DFT results

Task: estimate the DFT (r2SCAN) result for CsCl-type LaIn.
Answer: phonon-limited resistivity at 300 K along the best direction in r2SCAN 46.01 μΩ cm, ratio of the highest to the lowest resistivity by direction in r2SCAN 1, phonon-limited resistivity at 77 K by Ziman's formula in r2SCAN 10.65 μΩ cm, rise of the phonon-limited resistivity with temperature at 300 K in r2SCAN 0.339 % per K, Drude lifetime of the electrons at 300 K in r2SCAN 10.6 fs and plasma energy in r2SCAN 3.17 eV

Task: estimate the DFT (r2SCAN) result for CaZrSe2 (space group R-3m).
Answer: formation energy -1.72 eV/atom